The (001) surface of Ca3CuAg [P21/m] was studied in r2SCAN meta-GGA, where its surface energy γ equals 0.6 J m⁻². The (111) surface of Rb2LiFeF6 [Fm-3m] was studied in r²SCAN+U (remark: may be polar), where its surface energy γ equals 0.7 J m⁻². Within r2SCAN meta-GGA, the (100) surface of NiGeSb [P21/c] (no spin) is found to have a surface energy γ of 0.8 J m⁻². Within r2SCAN meta-GGA, a SnRh3Sr2(11-23) slab [R-3m] is found to have a surface energy γ of 1.1 J m⁻². an Al2Ta3Si4(13-1) slab [C2] was studied in r2SCAN meta-GGA, where its surface energy γ equals 2.1 J m⁻². The (10-13) surface of Ni7GeO16 [P-3m1] (no spin) was studied in r²SCAN+U+rVV10 (remark: may be polar), where its surface energy γ equals 1.4 J m⁻². a SnGaSr(10-12) slab [P63/mmc] was studied in GGA-PBEsol, where its surface energy γ equals 0.8 J m⁻². a Nb3TiN4(310) slab [Pm-3m] was studied in r2SCAN meta-GGA (remark: perhaps lowered by a distortion), where its surface energy γ equals 1.7 J m⁻². Within r²SCAN+rVV10, a C6O10N10F2(11-2) slab [P21/c] is found to have a surface energy γ of 0.1 J m⁻². a chalcopyrite GaCuSe2(101) slab [I-42d] was studied in r2SCAN meta-GGA, where its surface energy γ equals 0.5 J m⁻². an ordered Hg0.25Zn0.75S(100) slab [Pmn21] was studied in r²SCAN+rVV10, where its surface energy γ equals 0.6 J m⁻². Within r2SCAN meta-GGA, a Ni3W(011) slab [Pmmn] (no spin) is found to have a surface energy γ of 2.8 J m⁻². a Sn7RhGa16O32(010) slab [Cm] was studied in r2SCAN meta-GGA, where its surface energy γ equals 0.8 J m⁻². a Fe5Ti(331) slab [Cmmm] was studied in r2SCAN meta-GGA, where its surface energy γ equals 2.5 J m⁻². a C14 Ru2Sc(10-10) slab was studied in r²SCAN+rVV10, where its surface energy γ equals 2.6 J m⁻². a Sc2Si2O7(011) slab [P21/m] was studied in r²SCAN+rVV10, where its surface energy γ equals 1.3 J m⁻².